With DFT-LDA, we obtain for ordered LiBaSb₀.₅As₀.₅ (space group P6̄m2, No. 187) a V/N of 27.7 Å3/atom.